DFT results

formula & space group & system & theory & remark & result & experiment \\
\hline
Ca$_3$LaFe$_4$C$_4$ & I4mm & - & HSE06 & - & DOS within ~0.4 eV of E$_F$ 0.351 states/eV per atom & - \\
Zr2CoNi & P21/m & -1% biaxial strain in the (001) plane & PBEsol & - & average volume per atom 15.8 Å³/atom & - \\
BaWF$_6$ & P312 & - & PBEsol & - & average volume per atom 19.3 Å³/atom & - \\
1T-SnSe$_2$ & P$\bar{3}$m1 & +1.5% uniaxial strain along [1-100] & GW (G₀W₀@HSE06) & - & calculated band gap 1.40 eV & unstrained SnSe2 (trigonal, P-3m1): band gap 0.97 eV \\
YClBr$_2$ & C2/m & +2.25% biaxial strain in the (001) plane, other dimensions held & LDA & - & strain energy per atom 3.575 meV/atom; mean in-plane normal stress in the tension-positive convention 0.780 GPa & - \\
MgMnCo$_2$ & P4/mmm & - & PBEsol & - & average volume per atom 12.0 Å³/atom & - \\
Cd$_5$STe$_4$ & Imm2 & - & HSE06 & - & calculated band gap 1.33 eV & - \\
In$_2$Ga$_2$STe$_3$ & P3m1 & - & r²SCAN+D3(BJ) & - & average volume per atom 30.7 Å³/atom & - \\
SrCaSe$_6$ & P$\bar{4}$ & - & LDA & - & average volume per atom 22.9 Å³/atom & - \\
Ge$_2$STe$_3$ & Cm & on the lattice of Si2STe3 & HISS & - & calculated band gap 0.77 eV & - \\
In$_2$ZrF$_6$ & C2/m & +1% uniaxial strain along [100] & PET-MAD-S 1.6 (machine-learned potential) & - & strain energy per atom 0.212 meV/atom; uniaxial stress (tension positive) 0.339 GPa & - \\
VAu & P4/nmm & on the lattice of TiAu & PBEsol+SOC & - & DOS within ~0.2 eV of E$_F$ 1.087 states/eV per atom; maximum site-projected spin moment 0.556 Bohr magnetons; maximum absolute site-resolved orbital moment m$_{orb}$ 0.010 Bohr magnetons & - \\
Ba$_4$PoTe$_3$ & Pm$\bar{3}$m & - & PBEsol & - & calculated band gap 1.41 eV & - \\
NbO & P4/nmm & - & HSE06 & without LO-TO splitting & highest-frequency Γ mode without LO–TO splitting 539 cm-1 & - \\
SbTe$_2$ & C2/m & - & r²SCAN+D3(BJ)-ATM+SOC & - & calculated lowest direct band-gap energy E$_{dir}$ 0.322 eV & - \\
Co2C & Pnnm & +2.4% uniaxial strain along [100] & r²SCAN+rVV10 & - & calculated band gap 0.00 eV & - \\